## Sc<sub>3</sub>Pd<sub>2</sub>Pt in P-3m1, trigonal
r2SCAN meta-GGA results
λ at the reflectance dip: 440 nm
R<sub>min</sub> at the reflectivity dip: 18 %

## CsTl<sub>2</sub>WCl<sub>8</sub> in P2/m, monoclinic
r2SCAN+U+rVV10 results
conduction-band effective mass at 9° from the a axis: 1.4 m0
electron effective mass at 9° from the normal to the ab plane: 4.4 m0

## Ba3SrMo2O9 in P-3m1
r2SCAN+U results
magnitude of the Mo quadrupole coupling constant: 7.62 MHz
highest ν<sub>NQR</sub>(Mo): 2.29 MHz

## PdPt2Cu6 in R-3m
r2SCAN meta-GGA results
DOS at E<sub>F</sub> with SOC: 0.38 per eV per atom